Calculated properties

Crystal; Space group; System; Functional; Result
Ga2InN3; I-4m2; biaxially strained by -1% in the (001) plane; PBEsol; "strain energy 1.760 meV per atom; mean in-plane normal stress in the tension-positive convention -2.167 GPa"
WSSe; P3m1; +1.6% biaxial strain in the (0001) plane; GFN1-xTB (tight binding); "directionally averaged hole effective mass (harmonic mean) 0.713 m_e; strain energy 6.133 meV per atom; mean in-plane normal stress in the tension-positive convention 3.356 GPa"